Calculated properties

ZnSc2Se4 [Fd-3m], (311) surface by DFT (r2SCAN) → surface energy 0.62 J/m2
HfMn6Sn6 [P6/mmm], (10-10) surface by DFT (r2SCAN) → surface energy 0.99 J/m2
Cu3As (tricopper arsenide) [Pm-3m, no. 221], (111) surface plane by DFT (r2SCAN) → surface energy 0.91 J/m2
Ag2CdSiTe2Se2 [C2], (120) surface by r²SCAN+rVV10 → surface energy 0.45 J/m2